First-principles data

GGA-PBEsol gives TiSi (Cmmm) (under +1.2% of biaxial strain in the (100) plane) an electronic density of states near the Fermi level (within about 0.4 eV) of 0.597 states/eV per atom.

LDA predicts that the (010) facet of HfNbO₄ (Pmmn) (7.2 Å thick) has an EA of 3.5 eV.

AM05 gives a (112̄0)-oriented slab of HfZr (approximately 10 Å thick, with Mg on the outermost Hf sites) an electronic density of states near the Fermi level (within about 0.2 eV) of 1.090 states/eV per atom.

PET-OMat-S+D3(BJ) (machine-learned potential) predicts that W2MoS3Se3 (Cm) has a V/N of 19 A^3/atom.